{"compound": "OH-terminated α-cristobalite SiO2(101) with 4.9 single Si-OH groups per nm²", "system": "band of the bend of CH bonded to two O (mixed with the O-C stretch of CH bonded to two O; the higher in wavenumber of 2 such; one mode per cell) at the reacting site after the step O-HfCl3* + HCOOH → O-HfCl2(O2CH)* + HCl (earlier: HfCl4 binds at O-H and loses Cl as HCl), 1.6 nm² cell", "method": "rev-vdW-DF2", "remark": "not checked against measurements; the product may have lower forms", "infrared intensity (per cell, field normal to the surface) [km/mol]": 50}
{"compound": "HfZrO4 (hafnium zirconate)", "space_group": "Pc, monoclinic", "system": "interstitial N atom (N_i), net spin 0 μB at charge +3 and 1 μB at charge +2, in a metastable form at charge +2", "method": "HSE06", "remark": "the carrier changes its orbital on the way; one vibration describes it poorly; from an extrapolated curve; such barriers missed their lab check, and real ones can be far lower", "classical capture barrier from the configuration-coordinate curves (electron capture at charge +3) [eV]": 0.05}
{"compound": "wurtzite AlN", "space_group": "P63mc", "system": "Hf on Al's site next to Zr on Al's site, in its lowest form at each charge", "method": "HSE06", "remark": "not checked against measurements", "relaxation volume (charge +1, Fermi level at the valence band top) [Å³]": 17.7, "relaxation volume (charge +1, Fermi level at the conduction band bottom) [Å³]": 24.7, "slope of the formation energy with tensile biaxial strain in the (001) plane (charge +1, Fermi level at the valence band top) [meV/%]": -302, "slope of the formation energy with tensile strain under uniaxial stress along [100] (charge +1, Fermi level at the valence band top, minimum over orientations) [meV/%]": -123, "slope of the formation energy with tensile strain under uniaxial stress along [100] (charge +1, Fermi level at the valence band top, maximum over orientations) [meV/%]": -84}
{"compound": "product complex of the gas-phase protolysis Mo(CH2CHCH2)Cp(CO)2 + CH3CH(CH3)OH → Mo(CH3CH(CH3)O)Cp(CO)2 + CH3CHCH2", "system": "singlet", "method": "r2SCAN-D4//ωB97X-D3(BJ)", "remark": "not checked against measurements", "enthalpy at 298 K relative to the separated reactants [kJ/mol]": 0.7}
{"compound": "amorphous SiOCN containing 11 atomic percent hydrogen (modeled as Si40O40N18C10H14)", "system": "reaction Si-C + HCl → Si-Cl + H-C of one molecule with one Si-C bond, lowest found in a search over such bonds", "method": "PBE0-D3(BJ) on r2SCAN+rVV10 geometries", "remark": "barely checked against measurements; the glass is a bond-switching model; probably about 0.2 eV too low, to judge by coupled cluster on molecules; includes a lasting rearrangement of the glass; a higher saddle may lie on the way", "transition-state energy (relative to the free gas and the empty glass) [eV]": 0.63}
{"compound": "N6 Ta5", "space_group": "P63/mcm, hexagonal", "system": "O trapped at a vacancy of N, O next to 5 Ta and 1 N", "method": "r²SCAN", "remark": "the real crystal is probably full of vacancies, unlike this ideal one", "vibrational energy ħω of O in the fixed host (lowest of three modes) [meV]": 46, "vibrational energy ħω of O in the fixed host (middle of three modes) [meV]": 52, "vibrational energy ħω of O in the fixed host (highest of three modes) [meV]": 56}
{"compound": "ZnSe (F-43m) with 6.25% of the Se atoms replaced by Br (1.4×10²¹ cm⁻³)", "system": "periodic array of neutral dopants, at the undoped r2SCAN lattice, no spin-orbit coupling", "method": "HSE06 on r2SCAN geometries", "remark": "this method missed its lab check", "theoretical change in the band gap on doping (between the host-like band edges) [eV]": -0.088}
{"compound": "one boron atom introduced into the amorphous Ta4N5 structure", "system": "in one cell, at the highest saddle of the easiest endless path, with nearby atoms N 1.44, N 1.46, Ta 2.36, Ta 2.39, Ta 2.41, Ta 2.62, Ta 2.77 Å away", "method": "r²SCAN", "remark": "a learned potential made the glass", "Bader charge of B [e]": 1.54, "rough partial volume of B [Å³]": 4.9, "largest displacement of a host atom (one of N) [Å]": 0.34}
{"compound": "complex of one oxygen vacancy and 2 fluorine atoms near the interface of amorphous HfO2 on single-layer MoS2", "system": "1.1 Å into the amorphous HfO2 from interface 1", "method": "HSE06+D3(BJ)", "remark": "one site in one model; the defect moves or rebonds away from this site; a lower structure may be missing; not checked against measurements", "binding energy (positive if bound) relative to 2 separate atoms of interstitial F 5.1 Å into the amorphous HfO2 (Fermi level at the VBM of monolayer MoS2) [eV]": 3.04, "binding energy (positive if bound) relative to 2 separate atoms of interstitial F 5.1 Å into the amorphous HfO2 (Fermi level at mid-gap of monolayer MoS2) [eV]": 3.04, "binding energy (positive if bound) relative to 2 separate atoms of interstitial F 5.1 Å into the amorphous HfO2 (Fermi level at the CBM of monolayer MoS2) [eV]": 3.04}
{"compound": "Sc-O bond breaking by H2O in the water-solvated ScF2(H2O)-OSc(OH)2(H2O) cluster model of Sc2O3", "system": "3 further explicit waters, in pure water, hydrolysis", "method": "r2SCAN-D4/SMD//B3LYP-D4", "remark": "this method missed its lab check; includes the metal's uptake of water; the metal may hold too few waters; forms with a further bridge, which can be much lower, were left out", "Gibbs energy of the reactant complex relative to the separated reactants (25 °C) [kJ/mol]": -91.0, "Gibbs energy of the transition state relative to the separated reactants (Sc-O breaks, 25 °C) [kJ/mol]": -48.9, "Gibbs energy of the product complex relative to the separated reactants (25 °C) [kJ/mol]": -63.5}
{"compound": "bare (10-10) β-Si3N4", "system": "surface N atom (bonded to 3 Si, and to B of the adsorbate; 0.4 Å above the adsorbate-free surface's top heavy atom) beside intact adsorbed BCl3, coverage 0.76 per nm²", "method": "HSE06 ΔSCF on r2SCAN+rVV10 geometries", "remark": "its lab check passed, but had no case like this; at best metastable, as a reacted form is lower; a bond of the surface opens", "core-level N 1s binding energy (from the vacuum level of the adsorbate-free surface, calibrated to one measured line) [eV]": 405.66, "core-level N 1s binding-energy shift (relative to the substrate's own line) [eV]": 2.07}
{"compound": "(110) CuCl", "system": "reaction Cu(PEt3)2* + Cl* → Cu vacancy + CuCl(PEt3)2(g) at a top Cu atom (originally bonded to 3 Cl), 1.60 nm² cell", "method": "rev-vdW-DF2//r2SCAN+rVV10", "remark": "not checked against measurements; the whole slab distorted, so it may not be the real surface", "desorption energy of the etch product [eV]": 2.14}
{"compound": "α-molybdenum(IV) telluride", "system": "Ca replacing Mo (Ca_Mo)", "method": "DD-RSH-CAM", "remark": "this charge state isn't settled", "distance from the Ca atom to its nearest neighbour, Te (charge 0) [Å]": 2.92, "displacement of the Ca atom from the lattice site (charge 0) [Å]": 0.02, "distance from the Ca atom to its nearest neighbour, Te (charge -1) [Å]": 2.92, "displacement of the Ca atom from the lattice site (charge -1) [Å]": 0.01, "distance from the Ca atom to its nearest neighbour, Te (charge -2) [Å]": 2.92, "displacement of the Ca atom from the lattice site (charge -2) [Å]": 0.05}
{"compound": "amorphous indium gallium zinc oxide with an atomic ratio of In:Ga:Zn = 3:2:1", "system": "O atom (bonded to 2 In and 1 Ga at 1.85 to 2.17 Å), defect-free, quenched sample 6", "method": "r2SCAN with semicore states", "remark": "such values missed their lab check; a learned potential made the glass", "quadrupole coupling C_Q of ¹⁷O [MHz]": 5.03}
{"compound": "Mo diffusion along the Ir(111)/Ti-terminated TiN(111) coincidence interface", "system": "matched at 16:13 surface cells, rotated by 13.9°, TiN strained by 0.8% and 0.8%", "method": "r²SCAN", "remark": "this method missed its lab check; an idealized interface; metastable, as the host can rebuild around the defect", "segregation energy from its most stable site in bulk Ir (negative if bound) [eV]": 0.22}
{"compound": "amorphous InGaZnO4 with a low mass density of 5.53 g cm⁻³", "system": "Zn atom (neighbours O at 1.91, 1.96 and 2.17 Å; H at 1.59 Å; nearest metal In at 2.96 Å; 1.59 Å from the defect) at two interstitial H from a split H2 (charge 0; as one H on metal and a hydroxyl; the metals nearest to either H are Zn at 1.6 Å, Ga at 2.4 Å, Zn at 2.5 Å, Ga at 2.6 Å and Zn at 2.7 Å)", "method": "r2SCAN ΔSCF", "remark": "not checked against measurements; a learned potential made the glass", "core-level Zn 2p binding-energy shift (relative to its element's mean in the defect-free film) [eV]": -0.30}